First-principles data

Compound, Case, Theory, Remark, Result
a-GaZnO (Ga:Zn = 5:1), "Ga atom (neighbours O at 1.85, 1.87 and 1.92 Å; H at 1.60 Å; nearest metal Ga at 2.80 Å; 1.6 Å from the defect) at an O vacancy holding one H (charge -1; as H on metal; the missing O was bonded to 3 Ga; nearest metals Ga at 1.5 Å, Ga at 1.5 Å, Ga at 1.8 Å, Ga at 3.3 Å and Ga at 3.5 Å)", HSE06 ΔSCF on r²SCAN geometries, "not checked against measurements; a learned potential made the glass; metals trap two of the electrons; without the cell's charged background, about 0.2 eV higher per unit of positive charge", ΔBE(Ga 2p) relative to the Ga mean in the defect-free film -0.31 eV
the reaction IrO(MeCp)* → Ir(MeCp)* + O* on Ir(100), -, harmonic transition-state theory on rev-vdW-DF2, this method missed its lab check on barriers, "300 °C reverse rate constant per site at unit coverages, log10(k/s⁻¹) 3.5"
Ru at a Ni site of the [001] Σ5 (210) symmetric tilt grain boundary in C1 (CaF2-type) NiSi₂, solute concentration at the boundary of 1 atom/1.30 nm², RPBE, not checked against measurements, "lowest segregation energy, referenced to a substitutional site in bulk NiSi₂ (negative values favour segregation) -0.24 eV"
homoepitaxial V adatom at a close-packed step on V(110), -, transition-state theory on PBEsol, the same calculation in r2SCAN+rVV10 missed its lab check on barriers; functionals disagree on its spin, terrace hopping rate per path at 25 °C 3.7e+10 s⁻¹; terrace hopping rate per path at 100 °C 8.5e+10 s⁻¹